Compound; Symmetry; Theory; Result
Ag6PtF12; No. 148; r²SCAN; Fermi-level density of states 0.39 per eV per atom
Bi3ScS6; No. 148; r2SCAN shifted to the HSE06 gap with spin–orbit coupling; "long-wavelength refractive index 3.21; ε∞ 10.3; refractive index n (λ = 589 nm) 4.23; birefringence Δn at long wavelengths 0.175; optical anisotropy Δn (589 nm) 0.411; absorption threshold for vertical transitions at α = 1 μm⁻¹ 1.91 eV"
RbSrVF6; No. 74; r2SCAN+U; "average Bader volume of Rb 27.3 Å^3; average Bader volume of Sr 16.7 Å^3; average Bader volume of V 7.9 Å^3; average Bader volume of F 16.1 Å^3"
PbSn2Cl6; P21/c; r2SCAN+rVV10; "mean net atomic charge of Pb from Bader analysis 1.35 e; mean net atomic charge of Sn from Bader analysis 1.35 e; mean net atomic charge of Cl from Bader analysis -0.67 e"
BaMn(CO3)F2; No. 176; HSE06; max abs(m) in Mn atomic spheres 4.16 μ_B
Ti8MoBi2; No. 12; r²SCAN; elastic modulus c46 3.8 GPa
Cs3LiU2S6; C2/m; r2SCAN+rVV10; "mean net atomic charge of Cs from Bader analysis 0.78 e; mean net atomic charge of Li from Bader analysis 0.92 e; mean net atomic charge of U from Bader analysis 2.11 e; mean net atomic charge of S from Bader analysis -1.25 e"
CuTiF6; P-1; r2SCAN shifted to the HSE06 gap; "long-wavelength refractive index 1.56; ε∞ 2.45; refractive index n (λ = 589 nm) 1.58; birefringence Δn at long wavelengths 0.050; optical anisotropy Δn (589 nm) 0.053; Abbe's number 52"
Pd12Pt5Ag; No. 12; r²SCAN; "EFG tensor eigenvalue Vzz for Ag -0.65 ×10²¹ V/m²; Ag quadrupolar asymmetry parameter ηQ 0.82"
Rb2AuH; Cmcm; r2SCAN+rVV10; bulk modulus B 15 GPa
VMnRuAl; No. 99; r²SCAN; "saturation magnetisation μ_0M_s 0.40 T; spin polarization at EF -61 %"
Sr2Au15In2; No. 166; r²SCAN; Fermi-level density of states 0.38 per eV per atom
Cs3Y2PuTe6; No. 12; HSE06; computed Eg^dir 2.10 eV
Rb3KAu2Sb2; No. 6; r2SCAN+rVV10; "hole eff. mass (10° from [101]) 1.5 m₀; b-axis hole effective mass 2.6 m₀; hole eff. mass (6° from [10−1]) 3.5 m₀"
YNiRh2B; No. 123; r²SCAN; V/N 13.9 A^3/atom
CaPd4In2Al; No. 166; r²SCAN; "shear modulus 30.7 GPa; elastic modulus (E) 80.9 GPa; lateral contraction ratio ν 0.32; theoretical density 8.32 g/cm3; bulk modulus (K) 56.2 GPa; A^U 1.9"
TaVIr2Si2; No. 6; r²SCAN; enthalpy of formation -0.77 eV per atom
Sr2Cu2ZnO2S2; No. 139; GW (G0W0 from r2SCAN); "VBM quasiparticle weight Z 0.73; quasiparticle residue at the bottom of the conduction band 0.81"
C6H14N8O4; P21/c; r2SCAN+rVV10; V/N 8.4 A^3/atom
Ti5Ga2Ge; No. 140; r²SCAN; "dNN(Ga–Ga) 2.52 Å; dNN(Ti–Ga) 2.62 Å; dNN(Ti–Ge) 2.75 Å"
BaNiPuS4; No. 2; r2SCAN shifted to the HSE06 gap; "computed optical absorption onset relative to Eg 0.03 eV; absorption threshold for vertical transitions at α = 10 μm⁻¹ 0.93 eV; α at 589 nm (direct transitions only) 25 per μm; limiting efficiency of a 0.5-micrometre-thick solar cell based on the direct absorption spectrum 24.4 %"
dhcp Al; -; r²SCAN; "ε2^inter(3 eV) 5.8; ε2^inter(5 eV) 1.2"
Y6CSe5; C2/m; r²SCAN; "width of the hyperbolic region 0.00 eV; mean imaginary part of the interband dielectric function from 800 to 2500 nm 11"
MgV8O20; No. 6; HSE06; computed Eg^dir 1.50 eV
In6Ga; No. 12; r²SCAN; "average Bader volume of In 26.2 Å^3; average Bader volume of Ga 22.4 Å^3"
CaMgBr4; C2/m; HSE06; computed band gap 5.30 eV
BaGaNpO6; No. 149; r²SCAN; "m*_DOS (electrons) 17 m₀; effective density of states in the conduction band at 300 K 1.7e+21 per cm³; energy difference between the first and second conduction bands 0.69 eV; hole effective mass 4.7 m₀; mh* (DOS) 4.4 m₀; effective valence band density of states (300 K) 2.3e+20 per cm³"
CsKPtP2; No. 63; HSE06; "computed Eg^dir 1.61 eV; computed fundamental gap including spin–orbit effects 1.48 eV; computed minimum direct band gap with spin-orbit coupling 1.59 eV"
Mg2RhIn2; No. 72; r²SCAN; "absorption cross section per unit volume of a small sphere in water from 400 to 700 nm 18 μm²/μm³; absorption cross section per unit volume of a small sphere in water from 700 to 1350 nm 3.5 μm²/μm³"
La3AgIn2; P-3m1; r²SCAN; "5s-projected electron count per In site in the occupied bands 1.2; centre of gravity of the occupied In 5s states with respect to the Fermi energy -5.32 eV; 5p-projected electron count per In site in the occupied bands 2.1; centre of gravity of the occupied In 5p states with respect to the Fermi energy -1.34 eV"
Ba3Ta4MoO15; No. 127; HSE06; computed band gap 0.00 eV
Pd5Pt5Zn2; No. 12; r²SCAN; "elastic modulus c44 77.3 GPa; elastic modulus c55 93.3 GPa; elastic modulus c66 75.8 GPa; elastic modulus c15 -7.1 GPa; elastic modulus c25 6.1 GPa; elastic modulus c35 -4.1 GPa"